Crystal  Space group  System  Theory  Remark  Work function [eV]
IrAl6Si2(10-10) slab  P-62m  5.8 Å film  LDA  -  4.30
Au2Cu3In(10-10) slab  P-62m  12.7 Å film  r2SCAN  -  4.79
CaMg3(10-10) slab  P63/mmc  11.7 Å film  LDA  -  3.07
HfZrS2Te2  P2/m  nanosheet, 3 layers  MS0  doubtful  5.09
FeSb2O6(100) slab  P42/mnm  4.7 Å film  r2SCAN  -  5.98
HfZr2Cu(110) slab  P4/mmm  11.1 Å film  mBEEF  -  3.78
La3Al2Sn2(010) slab  Immm  6.8 Å film  PBEsol  -  3.43
Zr3NiCu2Al3(10-10) slab  P-62m  5.6 Å film  HSE06  -  3.18
CaPdNiAl5  Imm2  (100) surface, 9.8 Å film  PBEsol  -  4.10
MnSnS4  P2/m  nanosheet, 2 layers  rVV10  -  6.30
LaHfRh2(110) slab  P4/mmm  9.2 Å film  HSE06  -  3.22
Y2Pd2Ga  P4/mbm  (101) surface, 11.5 Å film  r²SCAN+D3(BJ)-ATM  -  3.16
Co3Si(101) slab  I4/mcm  8.0 Å film  HSE06  doubtful  4.94
TiW3(0001) slab  R-3m  5.5 Å film  PBEsol  -  4.01
V8Cr(100) slab  I4/mmm  8.8 Å film  LDA  -  4.04
Zr2WGe2(100) slab  P4/mbm  10.2 Å film  TASK  -  3.64
BaScAu  P4/nmm  (101) surface, 12.1 Å film  r2SCAN  -  2.99
Pt5Zn2Al(100) slab  Pbam  8.1 Å film  HSE06  -  4.82
Hf3NiGe2(001) slab  Pnma  10.2 Å film  PBEsol  -  4.22
CaRuNiGa2(100) slab  I-4m2  8.3 Å film  vdW-DF2  -  3.75
CaScPt2Al(100) slab  I-4m2  10.4 Å film  r²SCAN+SOC  -  3.46
YPd7Si2(100) slab  I4/mmm  4.0 Å film  HSE12  -  4.19
Sc2Ru3In  Cmmm  (100) surface, 4.4 Å film  MS-B86bl  -  3.76
GdCu2In  -  (110) slab, about 9 Å thick, with Hf for the outermost Gd  PBEsol+SOC  -  4.43
Ir3Co  -  (100) slab, about 8 Å thick, with Fe for the outermost Co  PBEsol  -  5.36
Mn3Ge(10-11) slab  P63/mmc  6.0 Å film  HSE06  doubtful  3.89
Ti5Ta  P-62m  (10-10) surface, 13.0 Å film  HSE06  -  3.17
PtPd4Bi  -  (010) film, about 8 Å thick (on the ordered crystal's own axes), with Zn for the outermost Pd  PBEsol  -  4.19
HfNbTi3C5(110) slab  I4mm  8.8 Å film  PBEsol  -  4.08
Sr2RhCuO6  -  (100) slab, about 10 Å thick  LDA  -  5.43
NiCu3Al(11-20) slab  R3m  6.5 Å film  r2SCAN  -  4.43
Sc4Pt3Ga(11-20) slab  R-3m  11.6 Å film  r2SCAN  -  3.76